First-principles data

r2SCAN gives TlSe-type thallium indium diselenide(110) a surface energy per unit area of 0.16 J/m².
r2SCAN predicts that Mn<sub>7</sub>Ni<sub>2</sub>Al<sub>7</sub> [P4/mmm, tetragonal] (remark: the magnetic order is undecided) has a largest local moment of 3.78 μB, a magnetization of 0.12 T, an absolute value of the spin polarization at E<sub>F</sub> of 6 % and an energy gain of the FM state over the most stable alternative spin configuration of -95 meV per magnetic atom.
r²SCAN+rVV10 gives CuCo<sub>4</sub>Pd<sub>2</sub>Te<sub>12</sub> [P-31m, trigonal] a theoretical VBM–CBM gap of 0.00 eV.
HSE06 predicts that CuHgBeInTe4 [I-4] has a theoretical minimum vertical gap between the valence and conduction bands of 1.16 eV and a density ρ of 6.38 g/cm³.
r2SCAN gives NiSn3 [Cmce] a V/N of 21.3 Å³/atom.
r²SCAN+rVV10 predicts that AgScSnSe<sub>2</sub>S<sub>2</sub> [Imma, orthorhombic] has a net magnetic moment μ of 0.00 μ_B/atom.
HSE06 predicts that AgMg6GaSe8 [Cm] has a heat of formation of -1.18 eV per atom.
r²SCAN+rVV10 predicts that TlAgCd<sub>2</sub>As<sub>2</sub>S<sub>6</sub> [I-42m, tetragonal] has a heat of formation of -0.41 eV per atom.
r²SCAN+rVV10 predicts that Cs₂NaSbCl₆ double perovskite has a theoretical VBM–CBM gap of 3.37 eV.
r²SCAN+U+rVV10 gives the (203) surface of Cu2Sc2O5 [Pna21] (remark: may be polar) a surface energy per unit area of 1.54 J/m².
r²SCAN+rVV10 predicts that Ac<sub>2</sub>OsN<sub>3</sub> [Immm, orthorhombic] has a V/N of 16.9 Å³/atom.
HSE06 gives lanthanum phosphate (LaPO<sub>4</sub>) [P2<sub>1</sub>/c, monoclinic] an ε<sub>inf</sub> of 3.18, a min. optical phonon freq. (Γ point) of 86 cm-1 and a maximum zone-center phonon frequency with LO-TO splitting of 1182 cm-1.